First-principles data

## Cu₂Ga₂Sc₂Y in R3̄m, #166
r2SCAN results
electrons per atom (filled shells, Y 4d): 1.9
band centre from the Fermi level (filled shells, Y 4d): -2.28 eV
electrons per atom (filled shells, Sc 3d): 1.9
band centre from the Fermi level (filled shells, Sc 3d): -1.58 eV
electrons per atom (filled shells, Cu 3d): 9.7
band centre from the Fermi level (filled shells, Cu 3d): -3.28 eV

## C₂₀H₁₀F₄I₂N₄ in P1̄, #2
r2SCAN+rVV10 results
electrons per atom (filled shells, C 2p): 2.6
band centre from the valence band top (filled shells, C 2p): -5.10 eV
electrons per atom (filled shells, H 1s): 0.7
band centre from the valence band top (filled shells, H 1s): -5.75 eV
electrons per atom (filled shells, N 2p): 3.6
band centre from the valence band top (filled shells, N 2p): -3.50 eV

## Mo₄TaTi₂W₂ in C2/m, #12
r2SCAN results
electrons per atom (filled shells, Mo 4d): 5.3
band centre from the Fermi level (filled shells, Mo 4d): -2.11 eV

## Y3NiIn3Si2 in P-62m
r2SCAN results
electrons per atom (filled shells, Y 4d): 2.2
band centre from the Fermi level (filled shells, Y 4d): -2.59 eV
electrons per atom (filled shells, Ni 3d): 8.9
band centre from the Fermi level (filled shells, Ni 3d): -2.06 eV
electrons per atom (filled shells, In 5s): 1.0
band centre from the Fermi level (filled shells, In 5s): -6.55 eV

## CuNbPtRh in I4̄m2, #119
r2SCAN results
electrons per atom (filled shells, Cu 3d): 9.7
band centre from the Fermi level (filled shells, Cu 3d): -2.97 eV

## AgCl₈Mg₂Rb₃ in P3̄m1, #164
r2SCAN+rVV10 results
electrons per atom (filled shells, Rb 4p): 6.0
band centre from the valence band top (filled shells, Rb 4p): -9.44 eV
electrons per atom (filled shells, Ag 4d): 9.9
band centre from the valence band top (filled shells, Ag 4d): -1.37 eV
electrons per atom (filled shells, Cl 3p): 5.8
band centre from the valence band top (filled shells, Cl 3p): -1.96 eV

## AuInGa in P4/nmm
r2SCAN results
electrons per atom (filled shells, Au 5d): 9.5
band centre from the Fermi level (filled shells, Au 5d): -5.52 eV
electrons per atom (filled shells, In 5s): 1.2
band centre from the Fermi level (filled shells, In 5s): -5.73 eV
electrons per atom (filled shells, In 5p): 2.0
band centre from the Fermi level (filled shells, In 5p): -3.79 eV

## C13H10Cl5NO in P-1
r2SCAN+rVV10 results
electrons per atom (filled shells, N 2p): 3.4
band centre from the valence band top (filled shells, N 2p): -3.98 eV
electrons per atom (filled shells, Cl 3p): 5.0
band centre from the valence band top (filled shells, Cl 3p): -3.52 eV

## BBa₂Pt₆Zn in R3̄m, #166
r2SCAN results
electrons per atom (filled shells, B 2p): 2.6
band centre from the Fermi level (filled shells, B 2p): -4.92 eV

## LaNi2Sn2 in P4/nmm
r2SCAN results
electrons per atom (filled shells, La 5d): 2.2
band centre from the Fermi level (filled shells, La 5d): -2.39 eV
electrons per atom (filled shells, La 4f): 0.2
band centre from the Fermi level (filled shells, La 4f): -1.60 eV
electrons per atom (filled shells, Ni 3d): 8.9
band centre from the Fermi level (filled shells, Ni 3d): -1.72 eV

## Ag₂Cu₃F₈ in P1̄, #2
r2SCAN+U results
electrons per atom (filled shells, Ag 4d): 9.9
band centre from the valence band top (filled shells, Ag 4d): -0.62 eV
electrons per atom (filled shells, Cu 3d): 9.1
band centre from the valence band top (filled shells, Cu 3d): -3.76 eV
electrons per atom (filled shells, F 2p): 5.7
band centre from the valence band top (filled shells, F 2p): -4.09 eV

## K₂MgO₁₀P₂W in P4₁2₁2, #92
r2SCAN results
electrons per atom (filled shells, O 2p): 5.0
band centre from the valence band top (filled shells, O 2p): -2.48 eV